Crystal; Symmetry; System; Method; Calculated largest E_g near the Fermi energy [eV]; Calculated ε(lowest unoccupied) − ε(highest occupied) [eV]
Ga4AlP3Sb2; Cm; -; hybrid DFT (HSE06); 1.195; 1.195
monoclinic MgZn6S3Te4; Cm; -; DFT (LDA); 0.861; 0.861
orthorhombic Nb8FeCo7Si8; Fmm2; close dopant pair; r²SCAN+rVV10; 0.889; 0.000
In2Ga6P7As; R3m; Hg substituting for Ga (site 6 of 6), 1 in 18; hybrid DFT (HSE06); 1.569; 0.000